First-principles data

hydroxylated monoclinic HfO2(-111), with 2.3 terminal OH and 2.3 bridging OH per nm², surface Hf atom (bonded to 6 O, and to N of the adsorbate; 1.8 Å below the adsorbate-free surface's top heavy atom; one of 2 alike) beside the adsorbed product of the step O-Hf(NEtMe)3* + O3 → O-Hf(NEtMe)2(NMeCHMe-OOOH)* (earlier: Hf(NEtMe)4 binds at O-H and loses NEtMe as HNEtMe), coverage 0.76 per nm² by r²SCAN+rVV10 (remark: the product may have lower forms) → shortest bond length Hf-O 2.05 Å, longest bond length Hf-O 2.28 Å, bond length Hf-N (to the adsorbate) 2.47 Å